Relaxed structures from a DFT study of the aqueous cleavage of the Ga-As bond of Ga(OH)2(H2O)-AsH2 (a cluster model of GaAs) by H3PO4; 3 further explicit waters

They can include metastable forms and fragments. Learned potentials proposed many of the starting structures.

An intermediate (1 As, 1 Ga, 15 H, 10 O and 1 P atoms, singlet), relaxed in B3LYP-D4 in a continuum of water:
28
pbc="F F F"
O 1.085 1.834 -2.117
Ga 0.424 0.884 -0.642
O -1.188 0.319 -1.786
O 1.484 -0.814 -1.172
As -0.938 2.96 0.389
O 1.21 0.19 2.669
P -0.026 -0.562 2.2
O 0.021 -2.065 2.327
O -1.281 -0.113 3.126
O -0.407 -0.137 0.757
O -1.875 -2.199 -1.451
O 1.99 1.436 0.597
O 0.378 -3.003 -0.129
H 1.658 2.558 -1.825
H -1.046 0.49 -2.73
H 1.604 -0.919 -2.129
H 1.113 -1.677 -0.825
H -0.534 4.395 0.149
H -1.028 2.993 1.896
H 1.809 0.975 1.494
H -1.093 -2.609 -1.006
H -1.407 0.851 3.144
H -1.458 -0.65 -1.699
H -1.993 -2.696 -2.275
H 2.842 1.101 0.274
H -2.408 3.083 0.075
H 0.259 -2.752 0.835
H 0.804 -3.873 -0.148

The products' complex (1 As, 1 Ga, 15 H, 10 O and 1 P atoms, singlet), relaxed in B3LYP-D4 in a continuum of water:
28
pbc="F F F"
O -0.645 -2.419 0.219
Ga -0.221 -0.604 1.086
O 0.105 -1.394 2.751
O -2.216 -0.387 1.69
As 2.381 2.975 -0.055
O -0.779 0.296 -0.505
P -0.224 0.379 -1.956
O -1.076 -0.401 -2.925
O 1.263 0.062 -1.962
O -0.43 1.925 -2.399
O 1.713 -0.706 0.42
O 0.138 1.305 1.86
O -2.401 -2.358 -1.72
H -1.37 -2.427 -0.486
H -2.498 -1.036 2.356
H 0.127 2.542 -1.895
H 2.205 3.467 -1.484
H 3.163 4.203 0.389
H 3.62 2.153 -0.372
H -2.851 -0.459 0.957
H 0.731 1.855 1.296
H 0.565 1.267 2.733
H -0.862 -3.107 0.867
H 1.055 -1.463 2.919
H -3.266 -2.024 -1.441
H 1.68 -0.43 -0.568
H 2.068 -1.609 0.451
H -1.973 -1.606 -2.224
